Calculated properties

According to r2SCAN meta-GGA, Ba$_2$TaS$_2$Se$_2$ (I4/mmm, No. 139) has a formation energy from the elements of -1.88 eV/atom.

According to DFT (PBEsol), RbGeH$_3$ (P2$_1$/m, No. 11) has a formation energy from the elements of -0.16 eV/atom.